Simulation summary

Compound, Symmetry, System, Method, Remark, Result
monoclinic YP₅ (yttrium phosphide), "P2₁/m, #11", +0.8% strain applied along the [010] axis, MACE-MPA-0 (machine-learned potential), -, lowest optical phonon at the zone centre (negative if imaginary) 88.78 cm⁻¹
tetragonal Ta-V-Ti-Ga compound TaVTi₄Ga₂, "I4/mmm, #139", at the lattice parameters of TaVMn₄Ga₂, GGA-PBEsol, -, lowest optical phonon at the zone centre (negative if imaginary) 48.69 cm⁻¹
tetragonal WSi (tungsten silicide), "P4/nmm, #129", -1% strain applied along the [100] axis, r²SCAN, -, lowest optical phonon at the zone centre (negative if imaginary) 173.8 cm⁻¹
monoclinic Br₄O₄TiZr, "C2, #5", -, MACE-MPA-0+D3(BJ) (machine-learned potential), -, lowest optical phonon at the zone centre (negative if imaginary) 64.96 cm⁻¹
hexagonal TaGe₂ (tantalum germanide), "P6₂22, #180", P = 15 GPa, GGA-PBEsol, -, lowest optical phonon at the zone centre (negative if imaginary) 78.13 cm⁻¹
tetragonal SnZn₄Se₅ (tin zinc selenide), "I-4, #82", -, HSE, -, lowest optical phonon at the zone centre (negative if imaginary) 54.33 cm⁻¹
monoclinic Br₃IPd₂Te₂, "Pm, #6", -, r2SCAN+rVV10, -, lowest optical phonon at the zone centre (negative if imaginary) -44.14 cm⁻¹
LaTaO4, Cmc21, +3% biaxial strain in the (100) plane, HSE, -, lowest optical phonon at the zone centre (negative if imaginary) 69.81 cm⁻¹
Rb4SeTe, R-3m, -3.6% biaxial strain in the (11-20) plane, GGA-PBEsol, -, lowest optical phonon at the zone centre (negative if imaginary) 32.83 cm⁻¹; mean electronic relative permittivity 3.515; long-wavelength refractive index (mean over directions) 1.875
kesterite Cu₂Se₄SnZn, "I-4, #82", "+1% equibiaxial strain in (100), other strain components zero", GGA-PBEsol, -, lowest optical phonon at the zone centre (negative if imaginary) 61.38 cm⁻¹
β-HfMo₂O₈, -, -2% biaxial strain parallel to (001), r²SCAN, -, lowest optical phonon at the zone centre (negative if imaginary) 64.06 cm⁻¹
SrRuO3, I4/mcm, -, MACE-MPA-0 (machine-learned potential), -, lowest optical phonon at the zone centre (negative if imaginary) -67.03 cm⁻¹
tetragonal ordered In₀.₄Al₀.₆N, "I-4m2, #119", -, r²SCAN, -, lowest optical phonon at the zone centre (negative if imaginary) 94.56 cm⁻¹; mean lattice thermal conductivity at 300 K 88.13 W/(m K); lattice thermal conductivity across the c axis at 300 K 110.1 W/(m K); mean lattice thermal conductivity at 300 K with a single isotope of each element 88.84 W/(m K)
Sc4CS3, Cmmm, -, GGA-PBEsol, -, lowest optical phonon at the zone centre (negative if imaginary) 162.4 cm⁻¹; electron-phonon coupling constant λ 0.277; electrons' mean free path at 300 K 8.555 nm
WS2, P63mc, -, rev-vdW-DF2, -, lowest optical phonon at the zone centre (negative if imaginary) 24.88 cm⁻¹
cubic Mn-Ir compound MnIr₇, "Fm-3m, #225", -, r²SCAN, not the ground state, lowest optical phonon at the zone centre (negative if imaginary) 99.31 cm⁻¹